| compound | symmetry | method | remark | ΔEf [eV per atom] |
|---|---|---|---|---|
| SnAl₂ZnO₆ | P3̄m1 | optB88-vdW | doubtful: it includes the strain energy of another functional's geometry | -2.3 |